Simulation summary

When H2O adsorbed on Rh(211) precovered with 1.7 hfac per nm² (1.78 nm² cell, hfac: hexafluoroacetylacetonate) is calculated with optB88-vdW//rev-vdW-DF2 (remark: the same calculation in rev-vdW-DF2 missed its lab check on clean surfaces; the layer rearranges into a lower form than its reference; the search may have missed a lower arrangement of the layer; the clean surface's cell may differ in width), the change in adsorption energy from the clean surface (positive if weaker) is -0.43 eV.
When a ferroelectric Pca2_1 Hf0.5Zr0.5O2(001) film sandwiched between O-terminated IrO2(100) electrodes under short-circuit conditions (8 cation planes thick, ordered alloy, rutile IrO2 strained to fit the film, abrupt single-domain model, polarization counted from cubic fluorite, with 1 O added for each outermost cation at its top interface, polarized away from the top interface, at the interface that the polarization points toward) is calculated with r2SCAN+rVV10 (remark: not checked against measurements; the film became distorted at an interface; the film reconstructed here), the areal density of contacts from the film's Zr to the electrode's Ir is 7.6 per nm², the shortest length of contacts from the film's Zr to the electrode's Ir is 2.96 Å and the mean length of contacts from the film's Zr to the electrode's Ir is 3.26 Å.
When the (Zn_Ga–V_Ga) defect complex in alpha-GaN (net magnetization 0 μB (q = 0), 1 μB (q = -1), metastable geometry for q = -1) is calculated with HISS (remark: the same atoms are lower as another defect; such values missed their lab check), the relaxation energy (charge 0, from the geometry of charge -1) is 1.11 eV, the Huang Rhys factor (charge 0, from the geometry of charge -1) is 23, the effective phonon energy (charge 0, along the 0/-1 configuration coordinate) is 44 meV, the relaxation energy (charge -1, from the geometry of charge 0) is 1.09 eV, the Huang Rhys factor (charge -1, from the geometry of charge 0) is 25 and the effective phonon energy (charge -1, along the 0/-1 configuration coordinate) is 41 meV.
When an O atom (neighbours Ga at 1.85 Å (which has 5 O), In at 2.17 Å (6 O), In at 2.23 Å (7 O), Zn at 2.46 Å (5 O); 2.44 Å from the defect) at interstitial H (charge -1; as H on metal; nearest metals Zn at 1.6 Å, In at 1.9 Å, Ga at 2.8 Å, In at 2.9 Å and Ga at 3.0 Å) in In-Ga-Zn oxide (amorphous, 4:1:1 metal atomic ratio) is calculated with HSE06 ΔSCF on r2SCAN geometries (remark: not checked against measurements; a learned potential made the glass; usually not the lowest form at this charge; includes a lasting rearrangement of the glass; without the cell's charged background, about 0.2 eV higher per unit of positive charge), the core-level O 1s binding-energy shift (relative to its element's mean in the defect-free film) is -0.92 eV.
When the (In_Cd–V_Te) defect complex in zinc-blende CdTe (F-43m, No. 216) (charge +1, atom: Cd with 3 Te at 2.76 to 2.77 Å, 3.5 Å from the defect) is calculated with PBEsol ΔSCF on r2SCAN geometries (remark: such values missed their lab check, which had only other elements), the core-level Cd 3d binding-energy shift (relative to the perfect crystal) is 0.65 eV.
When an O atom (bonded to 2 Ga and 2 Zn at 1.85 to 2.08 Å) in amorphous Ga-Zn oxide (Ga:Zn = 1:1) (defect-free, quenched sample 4) is calculated with DFT (r2SCAN) (remark: such values missed their lab check; a learned potential made the glass), the quadrupole coupling C_Q of ¹⁷O is 2.05 MHz and the field-gradient asymmetry η is 0.59.
We ran DFT (r2SCAN) on an O atom (bonded to 3 In and 1 Zn; to 2 In and 1 Zn without the defect; 3.54 Å from the defect) at interstitial H (charge +1; as a hydroxyl; nearest metals Zn at 2.3 Å, Zn at 2.4 Å, In at 2.7 Å, Zn at 2.9 Å and In at 2.9 Å) in In-Zn-O in the amorphous phase (In:Zn at. ratio 2:1) (remark: such values missed their lab check; a learned potential made the glass) and found that its quadrupole coupling C_Q of ¹⁷O is -1.21 MHz and its field-gradient asymmetry η is 0.84.
We ran RPBE ΔSCF on r2SCAN+rVV10 geometries on an S atom (bonded to 3 Ta of the surface) of reacted EtSH (split into C2H5 (on Ta), S (on Ta) and H (on Ta)) on bare θ-TaN(0001), ending in Ta (1.12 nm⁻² coverage) (remark: not checked against measurements; the surface is metastable, as it has a lower form; other products may be lower) and found that its core-level S 2p3/2 binding-energy shift (relative to S bonded to H and C in gaseous EtSH, after adding the adsorbate-free surface's work function) is -2.65 eV.
When the aqueous oxidation of the Si-B bond of SiH2(OH)-BH3⁻ (a cluster model of boron-doped silicon) by H2O2 with HCl (3 further explicit waters, etchant at 1 mol/L, its parts already together, one-step oxidation) is calculated with ωB97M-V/SMD//B3LYP-D4 (remark: this method missed its lab check; another of the molecules may react from a side branch more easily; a lower path may exist), the gas-phase electronic part of the Gibbs energy barrier at 25 °C is 142.0 kJ/mol, the continuum solvation part of the Gibbs energy barrier at 25 °C is -20.4 kJ/mol, the zero-point part of the Gibbs energy barrier at 25 °C is -8.9 kJ/mol, the thermal enthalpy part of the Gibbs energy barrier at 25 °C is -3.0 kJ/mol and the entropic (-TΔS) part of the Gibbs energy barrier at 25 °C is 8.6 kJ/mol.
We ran DFT (PBEsol) on the band of the rock of CH3 bonded to Si (mixed with the antisymmetric Si-C stretch of CH3 bonded to Si; motion of the slab's own bonds; the 2nd highest in wavenumber of 3 such; 5 modes per cell) at the reacting site after the step O-H* + HfCl4 → O-HfCl3* + HCl on SiO2(101) (α-cristobalite) terminated by 2.4 OH and 2.4 trimethylsilyloxy groups per nm² (in-plane cell area of 1.6 nm²) (remark: not checked against measurements; one of several forms of this termination; the product may have lower forms; less sure, as it couples to atoms that were held) and found that its infrared intensity (per cell, field normal to the surface) is 42 km/mol.
We ran r2SCAN+rVV10 on the band of the Ge-H stretch of GeH bonded to three Ge (one mode per cell) at the reacting site after the step AsH3(g) → AsH2* + H* (at the two atoms of one dimer (bare Ge and bare Ge)) on clean Si(001)-2×1, with its top two layers of Ge (in-plane cell area of 2.4 nm²) (remark: the product may have lower forms) and found that its harmonic wavenumber is 2071 cm-1, its anharmonic wavenumber (Morse estimate) is 1990 cm-1 and its harmonic wavenumber with D in place of H is 1475 cm-1.
We ran r2SCAN ΔSCF on r2SCAN+rVV10 geometries on an N atom (bonded to 2 C and Si, and to La of the surface) of intact adsorbed SiMe3(NMe2) on bare hexagonal La2O3(0001) (coverage 0.83 per nm²) (remark: not checked against measurements) and found that its initial-state part of the N 1s shift (relative to N bonded to 2 C and Si in gaseous SiMe3(NMe2)) is 1.02 eV.
When Si–H bond cleavage by water, assisted by aqueous H3PO4, in SiH2(SiH3)-H (a cluster model of Si) (3 additional explicit water molecules, 1 M etchant, direct pathway without adduct formation) is calculated with ωB97M-V/C-PCM//B3LYP-D4 (remark: this method missed its lab check), the Gibbs energy of the reactant complex relative to the separated reactants (25 °C) is 39.5 kJ/mol, the Gibbs energy of the transition state relative to the separated reactants (Si-O forms, Si-H breaks and 3 H transfers, 25 °C) is 146.8 kJ/mol and the Gibbs energy of the product complex relative to the separated reactants (25 °C) is -25.6 kJ/mol.
We ran PW6B95-D3(BJ)//ωB97X-D3(BJ) on the pre-reaction complex of the gas-phase ligand exchange WH3Br2 + BH3 → WH4Br + BH2Br (multiplicity = 2) (remark: not checked against measurements; strong spin-orbit coupling is left out) and found that its enthalpy at 298 K relative to the separated reactants is -166.8 kJ/mol.
We ran LAK on r2SCAN geometries on an O atom (bonded to 2 Ga and 1 Zn; 2.69 Å from the defect) at an O vacancy holding one H (charge +1; as H on metal; the missing O was bonded to 1 In and 2 Ga; nearest metals Ga at 1.8 Å, Ga at 1.9 Å, In at 2.4 Å, Ga at 3.2 Å and Ga at 3.5 Å) in In-Ga-Zn oxide (amorphous, 1:4:1 metal atomic ratio) (remark: such values missed their lab check; a learned potential made the glass) and found that its quadrupole coupling C_Q of ¹⁷O is -4.84 MHz.
When the 60 In atoms in amorphous In-Zn oxide (In:Zn = 5:1) (defect-free, quenched sample 3) is calculated with DFT (r2SCAN) (remark: not checked against measurements; a learned potential made the glass), the mean initial-state In 1s binding-energy shift (of the 28 bonded to 5 O, relative to the mean of all) is 0.09 eV and the mean initial-state In 1s binding-energy shift (of the 30 bonded to 6 O, relative to the mean of all) is -0.09 eV.
When the reaction 18/7 Mo5Si3(s) + MoH2Cp2(g) → 27/7 MoSi2(s) + 10 MoC(s) + 6 H2(g) is calculated with RPBE//rev-vdW-DF2 (remark: this method missed its lab check, putting depositions too far uphill), the electronic reaction energy is 0.17 eV, the reaction free energy with each gas at 1 bar (200 °C) is -3.33 eV, the reaction free energy with each gas at 1 bar (300 °C) is -3.78 eV and the reaction free energy with each gas at 1 bar (400 °C) is -4.25 eV.
We ran DFT (r2SCAN) on an In atom (bonded to 5 O; 3.37 Å from the defect) at an O vacancy (charge +2; the missing O was bonded to 3 In and 1 Zn; nearest metals In at 2.5 Å, In at 2.6 Å, Zn at 2.7 Å, In at 2.9 Å and In at 3.4 Å) in In-Ga-Zn oxide (amorphous, 3:1:1 metal atomic ratio) (remark: such values missed their lab check, which had only other elements; a learned potential made the glass) and found that its quadrupole coupling C_Q of ¹¹⁵In is -230 MHz and its field-gradient asymmetry η is 0.49.
When a C atom (in C2H6N; bonded to 3 H and N; one of 2 alike) of reacted Ta(NMe2)5 (split into C8H24N4Ta (on Al and O) and C2H6N (on Al)) on pristine α-Al2O3(0001) (0.73 nm⁻² coverage) is calculated with PBEsol ΔSCF on r2SCAN+rVV10 geometries (remark: not checked against measurements; other products may be lower), the core-level C 1s binding-energy shift (relative to C bonded to 3 H and N in gaseous Ta(NMe2)5) is -0.67 eV.
We ran LAK on r2SCAN geometries on a Zn atom (with a share of the trapped electrons; neighbours O at 1.91, 1.94 and 2.07 Å; nearest metal In at 2.66 Å; 1.99 Å from the defect) at an O vacancy with one H 3.5 Å away (charge -1; as H on metal; the missing O was bonded to 1 In and 3 Zn; the metals nearest to the vacant site are In at 1.6 Å, In at 1.8 Å, Zn at 2.0 Å, Zn at 3.6 Å and In at 3.9 Å) in amorphous InGaZnO4 (cooled at 270 K/ps) (remark: such values missed their lab check; a learned potential made the glass; metals trap two of the electrons, and in HSE06 such forms are almost never as stable as charge +1; includes a lasting rearrangement of the glass; the sign means little, as η is near 1) and found that its quadrupole coupling C_Q of ⁶⁷Zn is -15.9 MHz and its field-gradient asymmetry η is 0.96.
We ran RPBE on r2SCAN geometries on the recoil ejection of HfBr from the surface of m-HfO2(-111) (bare, then O exchanged for 2 Br, 3.1/nm²) (Hf at z_top − 2.50 Å (z_top = highest atom), HfBr kicked as one unit along the outward normal with its shared ligands, bonded to the surface via 4 Hf-O, 1 Hf-Br and 1 Br-Hf, A = 1.31 nm², T = 0 K) (remark: not checked against measurements) and found that its frozen-atom removal energy (to take neutral HfBr far away with every atom frozen) is 16.61 eV.
We ran DFT (PBEsol) on InAs (F-43m, No. 216) ([111] compression with full transverse and shear relaxation) and found that its true compressive stress (at 12% compressive strain) is 9.13 GPa, its true compressive stress (at 14% compressive strain) is 10.1 GPa, its true compressive stress (at 16% compressive strain) is 11.1 GPa and its true compressive stress (at 18% compressive strain) is 11.6 GPa.
We ran LC-ωPBE on a near-interface O vacancy in a-SiO2/β-Ga2O3(-201) (5.1 Å into the amorphous SiO2 from interface 1, total charge 0, reaction: Si-Si + a free H atom → Si• + H-Si, or a bridge of H) (remark: one path at one site in one model; not checked against measurements) and found that its forward barrier is 0.06 eV, its reverse barrier is 1.35 eV and its reaction energy (final less initial state) is -1.29 eV.
When the AlCl2–Cl bond-breaking step AlCl3* → AlCl2* + Cl* on Al-terminated RuAl(100) with 11.2 CO nm⁻² preadsorbed (in-plane cell area 1.07 nm²) is calculated with r2SCAN+rVV10//rev-vdW-DF2 (remark: the same calculation in rev-vdW-DF2 missed its lab check on clean surfaces' barriers; the saddle has no imaginary mode on a rigid slab; the layer rearranges into a higher form than its reference, and a lower one may exist; it binds differently on the clean surface; the clean surface's value is doubtful), the energy of the transition state less that on the clean surface, both relative to the gas is 2.78 eV.
When the reaction Ir(CH2CHCHCH2)(Cp)* + O* → Ir(CH2CHCHCH2)* + cyclo[CH(O)CHCHCHCH]* on Ir(100) is calculated with rev-vdW-DF2 (remark: this method puts whole depositions too far uphill), the reaction energy (each species adsorbed separately) is -3.67 eV.
We ran r2SCAN-D4//rev-vdW-DF2 on solid C8H18S2Te (SMILES CC(C)(C)S[Te]SC(C)(C)C) (molecular crystal, space group C2/c, 2 formula units per primitive cell) (remark: the same calculation in rev-vdW-DF2 missed its lab check on differences between like compounds; melting and decomposition are ignored) and found that its log10 of the vapor pressure in Pa (25 °C) is 1.5, its log10 of the vapor pressure in Pa (50 °C) is 2.7, its log10 of the vapor pressure in Pa (100 °C) is 4.5, its log10 of the vapor pressure in Pa (150 °C) is 5.9 and its sublimation temperature at a vapor pressure of 1 Torr is 311 K.
When gaseous Ti(MeCp)H3 (name: trihydrido(methylcyclopentadienyl)titanium) is calculated with ωB97M-V//ωB97X-D3(BJ), the change in the cation's energy on relaxing from the neutral's geometry (the cation is rearranged) is -1.84 eV and the change in the anion's energy on relaxing from the neutral's geometry is -0.36 eV.
When the aqueous cleavage of the Si-O bond of SiH(GeH3)2-OH (a cluster model of SiGe) by F⁻ (3 further explicit waters, etchant at 1 mol/L, associative path) is calculated with r2SCAN-D4/SMD//B3LYP-D4 (remark: this method missed its lab check), the Gibbs energy of the reactant complex relative to the separated reactants (25 °C) is 13.8 kJ/mol, the Gibbs energy of the first transition state relative to the separated reactants (Si-F forms, 25 °C) is 36.6 kJ/mol, the Gibbs energy of the intermediate relative to the separated reactants (adduct, 25 °C) is 23.4 kJ/mol and the Gibbs energy of the product complex relative to the separated reactants (25 °C) is 82.9 kJ/mol.
When a shorted PbZr0.5Ti0.5O3-based FeCAP (P4mm phase, (001) orientation) with Cr(001) electrodes (17 cation planes thick, ending in (Zr,Ti)O2, ordered alloy, bcc Cr strained to fit the film, abrupt single-domain model, planes counted from the interface that the polarization points away from) is calculated with r2SCAN+rVV10 (remark: not checked against measurements), the density of states at the Fermi level in cation plane 13 is 0.0042 per eV per cation, the density of states at the Fermi level in cation plane 14 is 0.0049 per eV per cation, the density of states at the Fermi level in cation plane 15 is 0.062 per eV per cation, the density of states at the Fermi level in cation plane 16 is 0.086 per eV per cation and the density of states at the Fermi level in cation plane 17 is 0.33 per eV per cation.
We ran optB88-vdW//rev-vdW-DF2 on the reaction Pt(CH3)3Cp(g) + 16 N2O(g) → Pt(s) + 8 CO2(g) + 7 H2(g) + 16 N2(g) (remark: this method missed its lab check, putting depositions too far uphill) and found that its electronic reaction energy is -38.28 eV, its reaction free energy with each gas at 1 bar (200 °C) is -49.08 eV, its reaction free energy with each gas at 1 bar (300 °C) is -50.93 eV and its reaction free energy with each gas at 1 bar (400 °C) is -52.83 eV.
We ran ωB97X-D3(BJ) on the product complex of the gas-phase ligand exchange Ta((CH3)3CN)(N(CH3)2)3 + SiH2Cl2 → Ta((CH3)3CN)(N(CH3)2)2Cl + SiH2ClN(CH3)2 (2S+1 = 1) and found that its Si-N distance (bond that the reaction forms) is 1.83 Å and its Si-N Mayer bond order (bond that the reaction forms) is 0.82.
When the point defect Cd_Si in 4H-SiC (at the h site of the Si sublattice in 4H, 0 charge state, total spin 1, near-Cs symmetry) is calculated with PBEsol on HSE06 geometries (remark: such values missed their lab check; not corrected for spin contamination; values under 150 MHz may be the supercell's), the zero-field splitting D (spin-spin part only) is 1428 MHz and the size of the zero-field splitting E (spin-spin part only) is 95 MHz.